First-principles data

Crystal	Symmetry	System	Functional	Remark	Result
OH-terminated α-cristobalite SiO2(101) with 4.9 OH nm⁻² as single silanols	-	reaction O-H* + InMe2(dmp) → O-InMe(dmp)* + CH4 (first ligand exchange; dmp = 3-dimethylaminopropyl), lateral cell size 1.63 nm²	transition-state theory on rev-vdW-DF2//r²SCAN+rVV10	r2SCAN+rVV10 missed its lab check on barriers	log10 surface reaction rate constant (s⁻¹, from the adsorbed state, 100 °C) 7.3; log10 surface reaction rate constant (s⁻¹, from the adsorbed state, 200 °C) 8.5; log10 surface reaction rate constant (s⁻¹, from the adsorbed state, 300 °C) 9.4; log10 surface reaction rate constant (s⁻¹, from the adsorbed state, 400 °C) 10.0
H3PO4-mediated Si–O bond scission in the SiO2 model cluster Si(OH)2F-OSiH3 in water	-	cluster-continuum, 1 added explicit waters, etchant at 1 M, addition–elimination via an adduct	ωB97M-V/SMD//B3LYP-D4	this method missed its lab check; the change with temperature is unreliable	free energy of activation ΔG_act (80 °C, max. rise from reactants or any prior minimum) 69.1 kJ mol⁻¹; log₁₀(k_TST/s⁻¹) per bond (80 °C, [etchant] = 1 M) 2.7; free energy of activation ΔG_act (160 °C, max. rise from reactants or any prior minimum) 85.7 kJ mol⁻¹; log₁₀(k_TST/s⁻¹) per bond (160 °C, [etchant] = 1 M) 2.6
amorphous Ga-Zn oxide (Ga:Zn = 1:1)	-	Zn atom (neighbours O at 1.95, 1.95 and 2.04 Å; H at 1.58 Å; nearest metal Ga at 2.71 Å; 1.58 Å from the defect) at an O vacancy holding one H (charge 0; as H on metal; the missing O was bonded to 1 Ga and 3 Zn; nearest metals Zn at 1.8 Å, Ga at 1.9 Å, Zn at 1.9 Å, Zn at 2.0 Å and Zn at 3.7 Å)	HSE06 on r²SCAN geometries	a learned potential made the glass; it may ionize in a larger cell; this form is never the stable one in HSE06	spin-up minus spin-down s-electron count in the atomic PAW sphere 0.011 electrons; p-orbital spin population in the atom's PAW sphere 0.012 electrons; d component of the site-projected spin magnetisation (PAW sphere) 0.004 electrons
layered hexagonal (held flat) Zn0.67Mg0.33O with Sc on 8.33% of the cation sites and compensating vacancies on 4.17% of the cation sites	-	stress-free, one quasi-random Zn26Mg16Sc4O48 cell	r²SCAN+rVV10	-	effective CN of O 4.4; average bond length of O 2.030 Å
wurtzite GaN	P63mc, No. 186	(Li_i–Mn_Ga) defect complex, charge 0, spin 5/2, about Cs symmetry, nucleus: Mn with 4 N at 1.99 to 2.15 Å and 1 Li at 2.31 Å, part of the defect and with the most spin	r²SCAN on HSE06 geometries	transition-metal guests' couplings missed their lab check; the orbital term is left out, and may be large	isotropic part of the manganese-55 hyperfine interaction -53.9 MHz; ⁵⁵Mn anisotropic hyperfine coupling b (A∥ = a + 2b) -0.50 MHz
ferroelectric Pca2_1 Hf0.5Zr0.5O2(001) film sandwiched between N-terminated TiN(111) electrodes under short-circuit conditions	-	film of 10 cation layers, ordered alloy, rock-salt TiN strained to the film lattice, abrupt monodomain model, polarization zero in cubic fluorite, planes indexed from the interface at the tail of P	r²SCAN+rVV10	not checked against measurements; an electrode reconstructed	DOS at the Fermi level in cation layer 1 0.00024 per eV per cation; DOS at the Fermi level in cation layer 2 1.3e-05 per eV per cation; DOS at the Fermi level in cation layer 3 9.5e-07 per eV per cation; DOS at the Fermi level in cation layer 4 8e-08 per eV per cation; DOS at the Fermi level in cation layer 5 7e-08 per eV per cation; DOS at the Fermi level in cation layer 6 4.5e-07 per eV per cation
m-HfO2	-	(Ti_Hf–S_O) defect complex, charge -1, spin 1/2, on the O site with 3 Hf at a mean 2.08 Å, about C1 symmetry, nucleus: Hf with 6 O at 2.04 to 2.29 Å and 1 S at 2.49 Å, 3.95 Å from the atom with the most spin	PBEsol on HSE06 geometries	-	spin density integrated over the atom's Voronoi cell 0.013 electrons
Ir(111), with a quarter layer of O in fcc hollows (2×2)	-	surface O atom (bonded to C of the adsorbate; 2.3 Å above the adsorbate-free surface's top heavy atom) beside reacted Cr(CO)6 (split into C4CrO4 (on Ir), CO2 (with O from the slab, with no bond to the surface) and CO (on Ir)), coverage 0.98 per nm²	RPBE ΔSCF on r²SCAN+rVV10 geometries	its lab check passed, but had no case like this; other products may be lower	O 1s core-level binding energy relative to EF (calibrated against one experimental peak) 533.39 eV
diamond-cubic Ge	Fd-3m	Cu on Ge's site, at the measured lattice, charge -1, spin 1, about C3v symmetry, nucleus: Ge with 1 Cu at 2.35 Å and 3 Ge at 2.44 to 2.46 Å, 2.35 Å from the atom with the most spin, mean of 3 alike	r²SCAN on HSE06 geometries	the ground state is unsure; probably depends on the cell's size; sensitive to the k-mesh	spin density integrated over the atom's Voronoi cell 0.151 electrons
bare Si(111)-(2×2) with adatoms and rest atoms	-	etch step SF4(g) → F (on 1 Si) + SF3 (on 1 Si) (SF4 breaking its S-F bond), A = 1.54 nm² per surface cell	transition-state theory on r²SCAN+rVV10	not checked against measurements	log10 of the reaction rate per free site (s⁻¹) from the gas at 1 Torr and 600 °C 3.6; log10 k_ads→TS (s⁻¹) at 25 °C, adsorbed state as reactant 9.3; log10 k_ads→TS (s⁻¹) at 250 °C, adsorbed state as reactant 10.5; log10 k_ads→TS (s⁻¹) at 600 °C, adsorbed state as reactant 11.2
interstitial Ti in amorphous LaAlO3	-	net charge 0, mean of per-cell minimum-energy sites	r²SCAN	not checked against measurements; a learned potential made the glass; charge or spin leaves the guest in some cells	solution energy relative to bulk Ti 1.85 eV; solution energy (atomic Ti reference) -2.79 eV
4H-SiC	P63mc, No. 186	vanadium incorporated on the Si sublattice next to antisite C on the Si sublattice, 4H polytype, charge 0, spin 1/2, on the quasi-cubic site of Si and the quasi-cubic site of Si, about C1 symmetry, nucleus: Si with 4 C at 1.86 to 1.89 Å, 3.13 Å from the atom with the most spin	r²SCAN on HSE06 geometries	-	spin density integrated over the atom's Voronoi cell 0.008 electrons
HfC	Fm-3m	added Sb atom, having taken the site of one C, which it pushed off	r²SCAN	-	Sb Bader charge -0.96 e; local magnetic moment on Sb 0 μB; Ω_rel 33.0 Å^3; minimum Sb-Hf distance 2.57 Å; minimum Sb-C distance 2.71 Å
a single Zn adatom on bare rutile TiO2(110)	-	unreacted with the surface	HSE06+D3(BJ)//r²SCAN+rVV10	the same calculation in r2SCAN+rVV10 missed its lab check; depends on the slab's thickness	binding energy relative to the free atom (positive = bound) 0.32 eV
non-crystalline In–Ga–Zn oxide with [In]:[Ga]:[Zn] = 2:1:2	-	O atom (bonded to 1 In and 3 Zn; 2.78 Å from the defect) at an O vacancy holding one H (charge +1; as H on metal; the missing O was bonded to 1 Ga and 3 Zn; nearest metals Zn at 2.0 Å, Zn at 2.2 Å, Ga at 2.3 Å, Zn at 2.7 Å and Zn at 3.3 Å)	LAK on r²SCAN geometries	such values missed their lab check; a learned potential made the glass; the sign means little, as η is near 1	C_Q (e²qQ/h) of ¹⁷O -2.73 MHz
cubic diamond (C)	-	N_C defect, total magnetization (μB): 1 for q = 0, 0 for q = -1	HISS	such values missed their lab check	reorganisation energy λ for q = 0, starting at the q = -1 equilibrium geometry 0.35 eV; HR factor, q = 0, starting at the q = -1 geometry 3.8; effective phonon energy ħΩ in charge state 0, along the 0/-1 configuration coordinate 91 meV; reorganisation energy λ for q = -1, starting at the q = 0 equilibrium geometry 0.38 eV; HR factor, q = -1, starting at the q = 0 geometry 4.1; effective phonon energy ħΩ in charge state -1, along the 0/-1 configuration coordinate 91 meV